Computed values

crystal & space group & case & theory & result \\
\hline
FeIr3 & Pm-3m, No. 221 & +0.8% uniaxial strain along [001] & LDA & computed band gap 0.00 eV \\
CaNbVO6 & Cm, No. 8 & +1.5% shear strain between [010] and [100] & PBEsol & median energy of the optical transitions 6.109 eV; energy relative to the unstrained cell 0.448 meV/atom; shear stress 0.748 GPa \\